First-principles data

Crystal; Space group; System; measured; Method; Remark; Result
HgTlCl(100) surface; P4/nmm; 8.7 Å thin film; -; HSE12; -; VBM depth below vacuum 5.4 eV
CdI2; -; sheet; -; HSE; -; VBM depth below vacuum 7.0 eV
AuGa; -; (10-10) film, about 10 Å thick; -; GGA-PBEsol; -; work function 4.3 eV
Y5Cu4Ga; P4/mmm; -; -; PET-MAD-S 1.6 (machine-learned potential); -; heat of formation -0.3 eV/atom
Pb3GeSe4; C2/m; -; -; rVV10; -; calculated electronic band gap 0.0 eV
Ca2AlGaO5; P1; -; -; N12; -; me* 0.41 m₀
2H-TaSe2; -; Zr dopant on a Ta site, site fraction 1/8; -; optB88-vdW; -; D(E) averaged from about 0.4 eV below to about 0.4 eV above EF 0.641 states/eV per atom
chalcopyrite CuInSe2; I-42d; Gd substituting for In, 1 in 8; -; GGA-PBEsol; -; "unit-cell edge length a 5.783 Å; lattice parameter c 11.68 Å; ⟨d⟩ from the doped site to its 4 NNs 2.742 Å; change in average atomic volume 0.998 %"
BaAgInP2; C2/m; -; -; GGA-PBEsol; without LO-TO splitting; top zone-centre optical mode 323 cm⁻¹
FrBrCl3; P1; neutral missing Cl atom (site 1 of 6), 30-atom supercell; -; r²SCAN; -; "average outward relaxation of the first-neighbor shell around the defect -0.381 Å; greatest distance moved by any host atom 0.478 Å"
SmTiGe(100) surface; I4/mmm; 4.0 Å thin film; -; PET-OMat-S (machine-learned potential); -; γ_surf 1.2 J m-2
Ir3Si; I4/mcm; -; a = 5.22, c = 7.95 Å (U3Si type), density = 18.52 g/cm³ (SeTl type); r²SCAN; -; "unit-cell edge length a 5.244 Å; lattice parameter c 7.979 Å; crystallographic density Dx 18.31 g cm⁻³; mean nearest-neighbour (NN) spacing 2.468 Å; minimum distance between any two atoms 2.417 Å"
C40 CrSi2; P6_222; O dopant on a Si site, site fraction 1/18; undoped CrSi2 (C40, P6222): band gap = 0.35 eV (single crystal); HSE; -; "calculated largest Eg near the Fermi energy 0.500 eV; calculated gap between the highest occupied and lowest unoccupied levels 0.349 eV"
CaTi2O4; Cmcm; P substituting for O (next to 2 Ca and 3 Ti), 1 in 24; -; MACE-MPA-0 (machine-learned potential); -; substitutional energy 6.3 eV
LaZrSbO6; P312; -; -; TPSSh; -; "calculated largest Eg near the Fermi energy 4.588 eV; calculated gap between the highest occupied and lowest unoccupied levels 4.588 eV"
Ni2VP3; Pmc2_1; -; -; MACE-MPA-0 (machine-learned potential); -; "modulus of rigidity (Hill average) 88.69 GPa; Young's modulus (Voigt–Reuss–Hill average) 222.8 GPa; Poisson's ratio νH in the Hill approximation 0.256; longitudinal wave velocity of the polycrystalline aggregate 6.708 km/s; polycrystalline shear wave velocity 3.843 km/s; θD from the mean sound velocity 554.6 K"